{"formula": "LaYCu2Si2(11-20) surface", "sg": "P-3m1", "case": "thickness t = 4.1 Å", "xc": "HSE06", "remark": "doubtful: it includes the strain energy of another functional's geometry", "surface energy [J/m²]": 1.39}
{"formula": "TiAuAl(110) surface", "sg": "I4mm", "case": "thickness t = 4.1 Å", "xc": "MGGAC", "calculated band gap [eV]": 0.00}
{"formula": "CaCuP2", "sg": "Cmcm", "xc": "HSE06", "density of states within about 0.2 eV of the Fermi level [states/eV per atom]": 0.198}
{"formula": "L12 YbIn3", "xc": "HISS", "density of states within about 0.2 eV of the Fermi level [states/eV per atom]": 0.312, "mean Fermi velocity [10⁵ m/s]": 11.64}
{"formula": "CdRh2O4", "sg": "I4_1/amd", "case": "Pt on the Rh site, 1 out of 8", "xc": "PET-MAD-S 1.6 (machine-learned potential)", "substitution energy [eV]": 1.27}
{"formula": "Mo2Rh2Pt5", "sg": "C2/m", "xc": "r2SCAN+SOC", "density of states within about 0.2 eV of the Fermi level [states/eV per atom]": 0.834}
{"formula": "SrIrZnGa", "sg": "R3m", "case": "neutral Sr vacancy, pure-element reservoirs, 32-atom supercell", "xc": "HSE06", "remark": "doubtful: it includes the strain energy of another functional's geometry", "formation energy [eV]": 2.69}
{"formula": "ordered LaP0.8As0.2", "sg": "Immm", "xc": "HISS+SOC", "calculated smallest direct gap [eV]": 0.617}
{"formula": "Mg2Au3Bi", "sg": "P4/mmm", "case": "Ge on the Bi site, 1 out of 4", "xc": "r2SCAN", "lattice constant a [Å]": 3.310, "lattice constant c [Å]": 10.57, "mean distance from the doped site to its 14 nearest neighbours [Å]": 3.248, "change in volume per atom [%]": -2.312}
{"formula": "ordered BaSe0.25S0.25Te0.5", "sg": "Pmm2", "xc": "TASK", "remark": "doubtful", "electron effective mass [electron masses]": 0.42}
{"formula": "ordered Si1.5Ge0.5C", "sg": "Cmc2_1", "xc": "HSE06", "electron effective mass [electron masses]": 0.29}
{"formula": "ordered Hg0.75Zn0.25S", "case": "slab model of the (010) surface, about 8 Å thick, orientation given in the ordered crystal's axes, with tellurium in place of the outermost sulfur", "xc": "HSE06", "calculated smallest direct gap [eV]": 1.678}
{"formula": "orthorhombic perovskite LaGaO3", "experiment": "band gap 4.4 eV (orthorhombic perovskite)", "xc": "LDA", "calculated widest gap near the Fermi level [eV]": 3.448, "calculated gap between filled and empty levels [eV]": 3.448}
{"formula": "ordered Y4BiTe0.5S2.5", "sg": "Immm", "xc": "PBEsol", "formation energy [eV per atom]": -1.64}
{"formula": "TiMnO4(100) surface", "sg": "I-4m2", "case": "thickness t = 3.7 Å", "xc": "HSE06", "electron affinity [eV]": 5.48}
{"formula": "CsFeGaF6", "sg": "P312", "xc": "PBEsol", "calculated band gap [eV]": 0.16}
{"formula": "L12 VPd3", "case": "Sn on the Pd site, 1 out of 24", "xc": "PBEsol+DMFT", "remark": "not the ground state", "largest lasting moment of a d shell in the paramagnet [μB]": 2.096, "largest instantaneous moment of a d shell [μB]": 2.622}
{"formula": "Pt6Ag5(100) surface", "sg": "C2/m", "case": "thickness t = 22.1 Å", "xc": "r2SCAN", "mean distance to the nearest neighbour [Å]": 2.740, "distance between the film's outermost nuclei [Å]": 21.16, "shortest distance between two atoms [Å]": 2.658}
{"formula": "ordered Hf0.5Zr0.5SSe", "sg": "Cm", "case": "2D form, 3-layer", "xc": "rVV10", "calculated band gap [eV]": 0.69}
{"formula": "L12 PtNi3(311) surface", "case": "thickness t = 4.3 Å", "xc": "r2SCAN", "surface energy [J/m²]": 2.26}
{"formula": "MoN", "sg": "P6_3/mmc", "case": "Hf on the Mo site (site 1 of 2), 1 out of 36", "xc": "r2SCAN", "density of states within about 0.4 eV of the Fermi level [states/eV per atom]": 0.383}
{"formula": "4H-AgI", "case": "2D form, 2-layer", "xc": "r2SCAN", "electron effective mass [electron masses]": 0.31}
{"formula": "CuAg2Ni3O6", "sg": "C2/m", "xc": "r2SCAN", "formation energy [eV per atom]": -0.87}
{"formula": "rock-salt SnTe", "case": "Co on the Sn site, 1 out of 16", "xc": "r2SCAN+rVV10", "net spin moment of the cell [μB]": 3, "largest spin moment on one atom [μB]": 2.387}
{"formula": "SrIn2SnO6", "case": "(11-20) film, about 11 Å thick (on the ordered crystal's own axes)", "xc": "HSEsol", "calculated band gap [eV]": 3.24}
{"formula": "SnSi7", "sg": "P21/m", "case": "Ga substituting for Sn, 1 in 8", "xc": "r2SCAN", "density of states within about 0.4 eV of the Fermi level [states/eV per atom]": 0.113}
{"formula": "FeCoPBr", "sg": "Pmm2", "xc": "rev-vdW-DF2", "formation energy [eV per atom]": -0.11}
{"formula": "Rb2Cd2SSe2", "sg": "C2/m", "xc": "HSE06", "volume [Å³ per atom]": 32.0}
{"formula": "MgTi(101) surface", "sg": "P4/nmm", "case": "thickness t = 16.4 Å", "xc": "EAM (force field)", "surface energy [J/m²]": 0.90}
{"formula": "CaGa3Al", "sg": "I4mm", "case": "Ge substituting for Al, 1 in 9", "xc": "PBEsol", "substitution energy [eV]": 0.06}
{"formula": "RuFeP4", "sg": "P2/m", "xc": "r2SCAN", "remark": "doubtful", "hole mass (harmonic mean over directions) [m_e]": 0.624}
{"formula": "Ba6CaMg(100) surface", "sg": "I4/mmm", "case": "thickness t = 12.7 Å", "xc": "r2SCAN", "density of states within about 0.2 eV of the Fermi level [states/eV per atom]": 1.438}